Computed values

Q: What does r2SCAN+rVV10 give for the (10-1) surface of C2F4 [P21/c]?
A: The E_surf is 0.13 J/m2.

Task: estimate the HSEsol result for ordered ZnTe0.5S0.5 [I-42d].
Answer: ΔH_f -0.74 eV per atom

Q: What does r²SCAN give for the (101) Nb5Ge3 surface [I4/mcm]?
A: The E_surf is 1.94 J/m2.

Task: estimate the Boltzmann equation in r2SCAN result for Sc2SO6 [P212121].
Answer: off-diagonal share of the lattice thermal conductivity at 300 K from r2SCAN Boltzmann transport 10.79 %, κ_L,max/κ_L,min at 300 K (r2SCAN, BTE) 1.11, lowest directional κ_L at 300 K (r2SCAN) 4.95 W m⁻¹ K⁻¹, r2SCAN Boltzmann-equation mean phonon linewidth relative to frequency at 300 K 1.64 % and directionally averaged lattice thermal conductivity κ_L at 300 K from the r2SCAN phonon BTE 5.28 W m⁻¹ K⁻¹

Q: What does r²SCAN give for the (110) Ga2Cd3Ge3O12 surface [Ia-3d]?
A: The E_surf is 1.33 J/m2.

Q: What does r²SCAN give for Ni4Al [I4/m]?
A: The largest atomic magnetic moment is 0.44 μB, the J_s is 0.33 T, the abs(P(E_F)) is 53 % and the magnetic energy difference ΔE = E_other − E_FM (lowest-energy other order) is 11 meV per magnetic atom.

Q: What does r²SCAN give for GaAl2N3 [Cmc21]?
A: The electronic part of the relative permittivity at the r²SCAN level is 4.57.

Task: estimate the HSE06, on the structure from r2SCAN+U, of the electrons alone, at long wavelengths result for inverse trirutile Cr2WO6 [P42/mnm].
Answer: n 2.374 and birefringence 0.141

Task: estimate the r²SCAN result for NaP (sodium monophosphide) [P212121].
Answer: bulk elastic modulus 30 GPa

Q: What does r2SCAN+rVV10 give for the (210) Sn2Be2AsP3 surface [C2]?
A: The E_surf is 1.13 J/m2.

Task: estimate the r²SCAN result for Zn3TeS2 [Imm2].
Answer: calculated density 4.82 g/cm^3, formation energy ΔE_cp relative to the most competing phases 45 meV per atom and cohesive energy 2.90 eV per atom

Task: estimate the HSE06 result for Ag2BaGeS4 [I-42m].
Answer: frequency of the highest optical mode at Γ calculated with the HSE06 hybrid functional, neglecting LO–TO splitting 398 cm⁻¹, band strength A of the most intense infrared absorption with the HSE06 hybrid functional 640 km/mol per formula unit, summed intensity of all IR-active modes per unit volume with the HSE06 hybrid functional 10.95 km/mol per Å³, fraction of the total IR intensity in the strongest line (HSE06) 31 % and position of the strongest IR peak (HSE06) 398 cm⁻¹

Q: What does r²SCAN give for the (310) ordered Hf0.5Zr2.5Si2 surface [P4/m]?
A: The electron work function is 3.81 eV.

Q: What does r²SCAN give for Heusler AlHfCo2?
A: The CIELAB chroma is 4, the CIE L* is 72, the a* (CIE 1976 L*a*b*) is 2, the b* is -3, the minimum ħω_p over polarizations is 1.28 eV and the plasma frequency anisotropy ω_p,mid/ω_p,max along the principal axes is 1.

Q: What does r2SCAN+rVV10 give for Ti2Se3S3 [Pm]?
A: The ΔH_f is -1.05 eV per atom.

Task: estimate the r²SCAN result for ScSe (scandium monoselenide) [P63/mmc].
Answer: electrical resistivity of a square nanowire 8 nm wide at 300 K (r2SCAN, with any SOC correction) 32.4 uOhm cm, Drude relaxation time at 300 K 11.1 fs, phonon-limited resistivity at 77 K from the Ziman formula (r2SCAN, including any spin-orbit correction) 4.77 uOhm cm, r2SCAN plasma frequency 3.59 eV, phonon-limited TCR at 300 K (r2SCAN, including any SOC correction) 0.369 % per K and ρ_max/ρ_min over directions (r2SCAN, SOC-corrected where applicable) 1.94

Task: estimate the r²SCAN result for zincblende magnesium selenide [F-43m].
Answer: lattice contribution to the thermal conductivity at 300 K, maximized over direction (Boltzmann equation, r2SCAN functional) 26.86 W m⁻¹ K⁻¹ and r2SCAN gain in phonon thermal conductivity at 300 K with all elements monoisotopic 11.0 %

Q: What does r2SCAN+U give for Na2Cu5Si4O14 [P-1] (remark: without scattering by spins)?
A: The a-axis lattice thermal conductivity κ_lat at 300 K (r2SCAN+U, phonon BTE) is 4.58 W m⁻¹ K⁻¹, the lattice thermal conductivity along the b axis at 300 K (BTE, r2SCAN+U) is 3.44 W m⁻¹ K⁻¹, the c-axis lattice thermal conductivity at 300 K from the Boltzmann transport equation with r2SCAN+U is 4.84 W m⁻¹ K⁻¹, the phonon thermal conductivity κ_ph in the direction where it is highest, from the Boltzmann equation with r2SCAN+U at 300 K is 7.28 W m⁻¹ K⁻¹ and the directionally averaged isotopically pure lattice thermal conductivity κ_lat at 300 K from the Boltzmann transport equation with r²SCAN+U is 5.29 W m⁻¹ K⁻¹.

Task: estimate the r2SCAN+rVV10 result for the (100) In3ZnAsSe4 surface [P1].
Answer: E_surf 0.64 J/m2

Q: What does r²SCAN give for the (10-10) Hf3CaN4 surface [P63/mmc]?
A: The electron work function is 2.59 eV.

Q: What does r²SCAN give for Ag2Mg [Cmcm]?
A: The ΔH_f is -0.15 eV per atom.

Task: estimate the DD-r2SCANH with spin-orbit coupling result for BaGe6N8 [Imm2].
Answer: calculated band gap E_g 4.79 eV

Task: estimate the HSE06 result for M'-terbium tantalate (remark: 4f moments left out).
Answer: net magnetization 0.00 μB per atom

Task: estimate the r²SCAN result for Ga2Co3Mn3 [R3m].
Answer: bulk elastic modulus 145 GPa